{"formula": "CrNb3Se10", "sg": "Cm", "xc": "r2SCAN+rVV10", "exfoliation energy (E_exf) [meV Å⁻²]": 23.9, "non-dispersion part of the exfoliation energy [meV Å⁻²]": 5.82}
{"formula": "ScGeTe4", "sg": "Cmc21", "xc": "r2SCAN+D4", "exfoliation energy (E_exf) [meV Å⁻²]": 20.1, "non-dispersion part of the exfoliation energy [meV Å⁻²]": 7.98}
{"formula": "ilmenite-type TlSbO3", "sg": "R-3", "xc": "r2SCAN+rVV10", "exfoliation energy (E_exf) [meV Å⁻²]": 17.1}
{"formula": "HfTe", "sg": "R-3m", "xc": "r2SCAN+rVV10", "exfoliation energy (E_exf) [meV Å⁻²]": 33.4, "non-dispersion part of the exfoliation energy [meV Å⁻²]": 7.97}
{"formula": "OSb2Se2", "sg": "P4/nmm", "xc": "r2SCAN+rVV10", "exfoliation energy (E_exf) [meV Å⁻²]": 30.7, "IP of the freestanding monolayer [eV]": 4.54, "areal magnetization of an isolated monolayer [μB per nm²]": 0, "theoretical ΔE_g (free-standing 1L − bulk) [eV]": 0.00, "vacuum potential step across an isolated monolayer [eV]": 0.00}
{"formula": "AsSb2Se2", "sg": "C2/m", "xc": "r2SCAN+D4", "exfoliation energy (E_exf) [meV Å⁻²]": 27.9}
{"formula": "ClIrPr", "sg": "P-3m1", "xc": "r2SCAN+rVV10", "exfoliation energy (E_exf) [meV Å⁻²]": 15.6, "non-dispersion part of the exfoliation energy [meV Å⁻²]": 1.4}
{"formula": "UCCl", "sg": "C2/m", "xc": "r2SCAN+rVV10", "exfoliation energy (E_exf) [meV Å⁻²]": 16.1, "non-dispersion part of the exfoliation energy [meV Å⁻²]": 1.66}
{"formula": "Ta2Te", "sg": "P4/nmm", "xc": "r2SCAN+D4", "exfoliation energy (E_exf) [meV Å⁻²]": 25.2, "non-dispersion part of the exfoliation energy [meV Å⁻²]": 9.99}
{"formula": "Cr2O11Ta2", "sg": "R-3m", "xc": "r2SCAN+U+rVV10", "exfoliation energy (E_exf) [meV Å⁻²]": 23.8}
{"formula": "As2Ge5Te8", "sg": "P-3m1", "xc": "r2SCAN+D4", "exfoliation energy (E_exf) [meV Å⁻²]": 17.9, "non-dispersion part of the exfoliation energy [meV Å⁻²]": 5.8}
{"formula": "Ge2Te3", "sg": "R-3m", "xc": "r2SCAN+D4", "exfoliation energy (E_exf) [meV Å⁻²]": 20.1, "non-dispersion part of the exfoliation energy [meV Å⁻²]": 6.4}